First-principles data

the Σ81 (778)[1-10] symmetric tilt grain boundary in bcc Mo was studied in LAK + Landauer transport (remark: the same calculation in r2SCAN missed its lab check), where its resistance–area product (RA) equals 0.748 fΩ m², its mean electron reflection probability equals 46.5 % and its Landauer–Büttiker conductance per unit area equals 0.6216 ×10¹⁵ S/m². Within CCSD(T)//ωB97X-D3(BJ), the gas-phase dissociative electron attachment e⁻ + BMe2(NHMe) → BMe(NHMe)⁻ + CH3 (remark: not checked against measurements) is found to have a reaction threshold energy from thermochemistry at 0 K of 4.19 eV. The Zr-C pair (Zr on Cu's site and interstitial C) in Cu (space group Fm-3m) (108-site supercell) was studied in DFT-r2SCAN (remark: not checked against measurements), where its E_b of the most stable configuration found (E_b > 0 for attraction) equals 0.506 eV. Si3H8(ad) + F(ad) → SiH3SiH2SiH2(ad) + HF(ad) on RhSi(011) (MnP prototype, Si termination, b < a < c) was studied in harmonic transition-state theory on RPBE//rev-vdW-DF2 (remark: only an estimate, as no saddle converged), where its log10 of the forward rate coefficient in s⁻¹ per surface site at 200 °C, for unit coverages of the reactants equals -2.2, its log10 of the forward rate coefficient in s⁻¹ per surface site at 300 °C, for unit coverages of the reactants equals 0.6, its log10 of the forward rate coefficient in s⁻¹ per surface site at 400 °C, for unit coverages of the reactants equals 2.6 and its common logarithm of the rate constant of the back reaction in s⁻¹ per site, at 300 °C and unit coverages equals 3.8. the Si-C bond-breaking step in wet etching of low-k SiCOH (modeled by the SiF3-CH3 cluster) by aqueous HF2⁻ (no further explicit waters, etchant at 1 mol/L, associative path) was studied in ωB97M-V/SMD//B3LYP-D4 (remark: this method missed its lab check; with so few waters the separated reactants lie too high, so the etchant seems too reactive), where its gas-phase electronic energy term in the Gibbs free energy barrier ΔG‡ at 25 °C equals 140.8 kJ/mol, its continuum solvation contribution to the Gibbs energy of activation at 25 °C equals -24.8 kJ/mol, its zero-point correction to the Gibbs free energy barrier at 25 °C equals -8.1 kJ/mol, its thermal enthalpy contribution to the Gibbs free energy of activation at 25 °C equals -3.3 kJ/mol and its −TΔS contribution to ΔG‡ at 25 °C equals 9.5 kJ/mol. gaseous SbClBr2 (name: dibromochloroantimony) was studied in B2GP-PLYP-D3(BJ)//ωB97X-D3(BJ) (remark: not checked against measurements), where its vertical ionisation energy (VIE) equals 10.06 eV, its adiabatic ionisation potential (AIP) equals 9.91 eV, its electron affinity (adiabatic) equals 1.98 eV and its anion vertical electron detachment energy (VEDE) equals 3.59 eV. A surface Hf atom (bonded to 6 O, and to N of the adsorbate; 0.8 Å below the adsorbate-free surface's top heavy atom; one of 2 alike) beside intact adsorbed HfCp(NMe2)3 on bare monoclinic HfO2(-111) (coverage 0.76 per nm²) was studied in r²SCAN ΔSCF on r²SCAN+rVV10 geometries (remark: its lab check passed, but had no case like this; less sure for a transition metal in a compound), where its hafnium 4f7/2 core-electron binding energy shift (ΔCEBE) from the same level in the substrate equals -0.23 eV, its initial-state contribution to the Hf 4f7/2 core-level shift relative to the substrate peak equals -0.23 eV and its core-hole screening contribution to the Hf 4f7/2 BE shift relative to the substrate signal equals 0.00 eV. Within scalar-relativistic Hartree-Fock, a single gas-phase pair of neutral K and Lu atoms (lowest electronic state found, spin-unrestricted) (remark: unlike r2SCAN's) is found to have a number of excess majority-spin electrons at a distance of 1 Å of 6, a number of excess majority-spin electrons at a distance of 1.1 Å of 6, a number of excess majority-spin electrons at a distance of 1.2 Å of 2, a number of excess majority-spin electrons at a distance of 1.3 Å of 2 and a number of excess majority-spin electrons at a distance of 1.4 Å of 2. A surface O atom (bonded to Si, and to S of the adsorbate; 1.2 Å below the adsorbate-free surface's top heavy atom) beside adsorbed atomic S on α-cristobalite SiO2(101) with 4.9 single silanols per nm² (coverage 0.61 per nm²) was studied in r²SCAN on r²SCAN+rVV10 geometries (remark: at best metastable, as a reacted form is lower; a bond of the surface opens), where its Bader effective charge of oxygen in the ground state equals -1.37 e and its Q_Bader of O (final state, incl. core-hole charge) equals -0.80 e. Within HSE06 on r²SCAN geometries, a Zn atom (bonded to 3 O and 1 H; to 4 O without the defect; 1.73 Å from the defect) at an O vacancy holding one H (charge -1; as H on metal; the missing O was bonded to 3 In and 1 Zn; nearest metals In at 1.7 Å, Zn at 2.0 Å, Zn at 2.2 Å, Zn at 2.7 Å and Zn at 3.0 Å) in amorphous In-Zn oxide (In:Zn = 1:3) (remark: such values missed their lab check; a learned potential made the glass; it may ionize in a larger cell; metals trap two of the electrons, and in HSE06 such forms are almost never as stable as charge +1) is found to have a C_Q(⁶⁷Zn) of 15.5 MHz. Within r²SCAN+rVV10, the reaction O-SiH2(NHtBu)* + H2O → O-SiH2(OH)* + tBuNH2 (co-reactant's ligand exchange; following O-H* + SiH2(NHtBu)2 → O-SiH2(NHtBu)* + tBuNH2; the grafted Si is bonded to one O of the surface) on amorphous InGaZnO4 with 6.9 OH/nm² (1.16 nm² cell) (remark: one patch of a glass that a learned potential made) is found to have a ΔZPE‡ (transition state minus adsorbed state) of -0.05 eV, a zero-point energy correction to the transition-state energy relative to the separated reactants of 0.07 eV, a zero-point correction to E_ads before reaction of 0.12 eV and a ZPE correction to the reaction energy, separated reactants → separated products of 0.10 eV. Within r²SCAN on r²SCAN+rVV10 geometries, a Cl atom (bonded to Al of the surface) of reacted HCl (split into Cl (on Al) and H (on O)) on amorphous Al2O3 with 7.2 OH per nm² (coverage 0.90 per nm²) (remark: one small patch, and a learned potential made the glass; the surface is metastable, as it has a lower form; other products may be lower) is found to have a Bader effective charge of chlorine in the ground state of -0.84 e, a Q_Bader of Cl (final state, incl. core-hole charge) of 0.02 e and an increase in the adsorbate's Bader electron population with the core hole (an overestimate of the charge transfer) of 0.14.